We ran optB88-vdW on hexagonal BaAu [P63/mmc] and found that its ΔH_f is -0.63 eV atom⁻¹.
We ran r²SCAN on Na3AgTe [P63/m] and found that its ΔH_f is -0.56 eV atom⁻¹.
We ran SOGGA on hexagonal lithium monoboride [P63/mmc] and found that its ΔH_f is -0.08 eV atom⁻¹.
When rhombohedral Sr3Lu4O9 [R32] is calculated with MACE-MPA-0+D3(BJ) (machine-learned potential), the ΔH_f is -3.55 eV atom⁻¹.
When tetragonal NaBVO4 [I-4] is calculated with LDA (remark: doubtful: it includes the strain energy of another functional's geometry), the ΔH_f is -2.53 eV atom⁻¹.
We ran MS2 on trigonal LaAlSi2 [P-3m1] (remark: doubtful: it includes the strain energy of another functional's geometry) and found that its ΔH_f is -0.49 eV atom⁻¹.
We ran r²SCAN on orthorhombic AgNiIn2Bi2 [F222] and found that its ΔH_f is 0.12 eV atom⁻¹.
We ran r2SCAN+rVV10+SOC on monoclinic PbMgS2 [C2/m] (remark: doubtful: it includes the strain energy of another functional's geometry) and found that its ΔH_f is -1.12 eV atom⁻¹.
When tetragonal MnMg3Se4 [P-42m] is calculated with MACE-MPA-0 (machine-learned potential), the ΔH_f is -1.06 eV atom⁻¹.
When tetragonal zircon BiVO4 [I41/amd] is calculated with HSE (remark: doubtful: it includes the strain energy of another functional's geometry), the ΔH_f is -1.97 eV atom⁻¹.
We ran r2SCAN+rVV10 on Mo3S5Se [Cm] and found that its ΔH_f is -0.79 eV atom⁻¹.
When orthorhombic TaPt2Cu [Pmmm] is calculated with PET-OMat-S (machine-learned potential), the ΔH_f is -0.51 eV atom⁻¹.